Formula & Symmetry & Case & Method & Remark & Result \\
\hline
Heusler LiPd$_{2}$Ga & #225 & - & DFT (PBE) & - & electronic DOS in a window of about ±0.2 eV centered on the Fermi energy 0.436 states/eV per atom; average Fermi velocity 6.378 10⁵ m/s \\
CaPdPb & P-62m & neutral Ca-on-Pd antisite (next to 6 Ca and 3 Pb), 27-atom cell, from the pure elements & r2SCAN meta-GGA & - & formation energy 1.9 eV \\
In$_{2}$Ga$_{2}$PAs$_{3}$ (11$\bar{2}$0) & #160 & 10.2 Å thick film & DFT (PBE) & doubtful: it includes the strain energy of another functional's geometry & γ$_{surf}$ 0.4 J m-2 \\
cadmium mercury telluride CdHgTe$_{2}$ & #160 & gallium-for-mercury substitution, 1-in-7 replacement & DFT (PBE) & doubtful & substitution energy E$_{sub}$ -0.1 eV \\